Calculated properties

crystal & symmetry & theory & shear sound speed (polycrystalline) [km/s] & Debye temperature from elastic constants [K] \\
\hline
Ti3Ag5 & Amm2 & EAM (force field) & 2.007 & 259.2 \\
InAl2P2As & I-4m2 & SG4 & 3.167 & 371.9 \\